1. clean α-Al2O3(0001), Cl atom (in Cl2OW; bonded to W, and to Al of the surface) of reacted WOCl4 (split into Cl2OW (on Al and O) and 2 × Cl (on Al)), θ = 0.73 nm⁻²: r2SCAN+rVV10 (remark: other products may be lower) chlorine–tungsten bond length 2.57 Å, Cl(adsorbate)-Al(surface) bond distance 2.19 Å, height z (z = 0 at the top heavy atom of the adsorbate-free surface) 2.6 Å